Computed values

rhombohedral BaMgAgGa (space group R3m, rhombohedral), at a pressure of 3 GPa by r2SCAN+D3(BJ) → density of states within about 0.2 eV of the Fermi level 0.569 states/eV per atom, mean Fermi velocity 3.642 10⁵ m/s
orthorhombic NaB₆C (space group Amm2, orthorhombic) by hybrid DFT (HSE06) → lattice constant a 4.735 Å, lattice constant b 9.476 Å, lattice constant c 5.687 Å, density 2.600 g/cm³, mean distance to the nearest neighbour 1.749 Å, shortest distance from B to its first shell of neighbours 1.589 Å
tetragonal SnTe₃ (space group P4/nmm, tetragonal), relaxed from P4/nmm by DFT (LDA) → bulk modulus 54 GPa
rhombohedral PbZn₃S₄ (space group R3m, rhombohedral) by DFT-PBEsol → formation energy -0.64 eV per atom
cubic Ru₆CoCu (space group Pm3̄, cubic) by LAK (remark: doubtful) → magnetic moment 0.87 μB per atom
RbKC2O2 (space group Cmcm), +3% uniaxial strain along [010] by hybrid DFT (HSE06) → electron effective mass 0.63 electron masses
Ni5Ge (space group Cmmm) by PET-OMat-S (machine-learned potential) → volume 11.1 Å³ per atom
tetragonal AgFeS₂ (space group I4̄, tetragonal) by DFT (r2SCAN) → largest spin moment on one atom 3.464 μB
trigonal Ga₅Al₃Te₃Se₅ (space group P3m1, trigonal), at a pressure of 1 GPa by DFT (LDA) → volume 24.9 Å³ per atom
AuZn5 (space group P-62m) by hybrid DFT (HSE06) (remark: doubtful: it includes the strain energy of another functional's geometry) → energy relative to the Cmmm structure -59.16 meV/atom
W5Mo3 (space group P4/mmm) by r2SCAN+SOC (remark: doubtful) → density of states within about 0.2 eV of the Fermi level 0.394 states/eV per atom
monoclinic TiAu₄ (space group C2/m, monoclinic) by LAK → density of states within about 0.2 eV of the Fermi level 0.469 states/eV per atom
orthorhombic Ta₄IrCu₃ (space group Pmmm, orthorhombic), +0.75% uniaxial deformation along [010] by DFT-PBEsol → volume 14.8 Å³ per atom
trigonal TiMo₂S₄Te₂ (space group P3m1, trigonal) by r2SCAN+D3(BJ) → volume 21.2 Å³ per atom
Heusler Cu₂MnSn, AFM ↑↑↓↓ by DFT (LDA) (remark: doubtful) → energy relative to the parallel start 56.77 meV per Mn atom
SiI3F (space group Pnma), at 4.5 GPa by PBEsol+D3(BJ) (remark: doubtful) → hole mass (harmonic mean over directions) 0.868 m_e